First-principles data

HSE predicts that Hg_{C} in carbon in Fd-3m, No. 227 (charge -1, spin 1/2, about C3v symmetry, nucleus: C with 4 C at 1.49 to 1.57 Å, 1.49 Å from the atom with the most spin, mean of 3 alike) has an isotropic ¹³C hyperfine coupling constant of -19.8 MHz, an axial component b of the carbon-13 hyperfine tensor (A∥ = a + 2b) of -0.78 MHz, a net unpaired spin inside the atomic Voronoi polyhedron of -0.003 electrons, a l = 0 projected spin population in the atom's PAW sphere of -0.003 electrons and a p-projected spin magnetization within the atom's PAW sphere of -0.011 electrons.
DD-PBE0 on HSE06 geometries gives S on C's site next to interstitial C in 4H-SiC in P63mc (4H polytype, charge +1, spin 1/2, on the hexagonal site of C, about C1 symmetry, nucleus: C with 1 C at 1.42 Å and 3 Si at 1.81 to 1.87 Å, 1.42 Å from the atom with the most spin) an isotropic ¹³C hyperfine coupling constant of -6.79 MHz, an axial component b of the carbon-13 hyperfine tensor (A∥ = a + 2b) of 8.52 MHz and a net unpaired spin inside the atomic Voronoi polyhedron of 0.089 electrons.